Within DFT-r2SCAN, Cs4Zn5W6O25 in R3 is found to have a total magnetic moment per atom of 0.00 Bohr magnetons per atom.
Within r2SCAN+rVV10, CdBeTe2 in P41212 is found to have a volume per atom of 29.0 Å³ per atom.
Mo5Mg3Li2N10 in #160 was studied in DFT-r2SCAN, where its B0 equals 215 GPa.
Pt7AuO15F in P31 was studied in B3LYP, where its mass density equals 12.02 g/cm³ and its decomposition energy ΔEd (compound minus competing phases) equals 189 meV/atom.